Zr3Pd4Si4 (Immm) | DFT-r2SCAN | theoretical density 7.59 g cm⁻³ | energy relative to the most stable decomposition products 9 meV/atom | cohesive energy (E<sub>coh</sub>) 5.68 eV/atom | electronic DOS g(E<sub>F</sub>) 0.18 per eV per atom